{"compound": "tetragonal HfMoGa₆ intermetallic", "space_group": "P4/mmm, #123", "system": "neutral Mo vacancy (V(Mo)), 32-atom supercell", "method": "HSE06 hybrid DFT", "remark": "doubtful: the average over energy may be far from the value at the Fermi level itself, and can even change the other way", "density of states within about 0.4 eV of the Fermi level [states/eV per atom]": 0.215}
{"compound": "infinite-layer SrCuO2", "space_group": "P4/mmm", "system": "Sc substituting for Sr, 1 in 8", "method": "TM", "density of states within about 0.4 eV of the Fermi level [states/eV per atom]": 0.175}
{"compound": "tetragonal In₃NSb₂", "space_group": "I4̄m2, #119", "system": "neutral In vacancy (V(In)) (next to 2 N), 30-atom supercell", "method": "HSE06 hybrid DFT", "density of states within about 0.4 eV of the Fermi level [states/eV per atom]": 0.197}
{"compound": "monoclinic Pd₃Ag₂Al intermetallic", "space_group": "C2/m, #12", "system": "neutral Ag vacancy (V(Ag)) (site 3 of 3), 36-atom supercell", "method": "DFT-LDA", "density of states within about 0.4 eV of the Fermi level [states/eV per atom]": 0.273}
{"compound": "tetragonal MoPd₉Ag₂ intermetallic", "space_group": "P4/mmm, #123", "method": "r2SCAN meta-GGA", "density of states within about 0.4 eV of the Fermi level [states/eV per atom]": 0.915}
{"compound": "Au8Cu3", "space_group": "C2/m", "method": "vdW-DF3-opt1", "density of states within about 0.4 eV of the Fermi level [states/eV per atom]": 0.297}
{"compound": "hexagonal niobium gallium nitride (Nb₂GaN)", "space_group": "P6₃/mmc, #194", "method": "optB86b-vdW", "density of states within about 0.4 eV of the Fermi level [states/eV per atom]": 0.498}
{"compound": "monoclinic titanium tin platinum sulfide (TiSn₂PtS₈)", "space_group": "P2/m, #10", "system": "neutral S-on-Sn antisite (S(Sn)) (site 1 of 2), 24-atom supercell", "method": "OFR2", "density of states within about 0.4 eV of the Fermi level [states/eV per atom]": 0.182}
{"compound": "orthorhombic ZrRu intermetallic", "space_group": "Cmcm, #63", "method": "r2SCAN+rVV10", "density of states within about 0.4 eV of the Fermi level [states/eV per atom]": 0.547}
{"compound": "tetragonal MnRh₄NiGa₂ intermetallic", "space_group": "P4/mmm, #123", "system": "Co-for-Ni substitution (Co(Ni)), site fraction 1/4", "method": "r2SCAN+rVV10", "density of states within about 0.4 eV of the Fermi level [states/eV per atom]": 0.437, "spin polarisation near the Fermi level [%]": -26.84, "net spin moment of the cell [μB]": 28.56, "largest spin moment on one atom [μB]": 3.925}
{"compound": "rhombohedral Bi₃SbTe₄Y₈", "space_group": "R3̄m, #166", "system": "Br-for-Te substitution (Br(Te)) (site 1 of 2), site fraction 1/8", "method": "r2SCAN+D3(BJ)", "density of states within about 0.4 eV of the Fermi level [states/eV per atom]": 0.428}
{"compound": "cubic BaPt₄In intermetallic", "space_group": "F4̄3m, #216", "system": "Sr-for-Ba substitution (Sr(Ba)), site fraction 1/4", "method": "PBEsol+SOC", "density of states within about 0.4 eV of the Fermi level [states/eV per atom]": 0.450}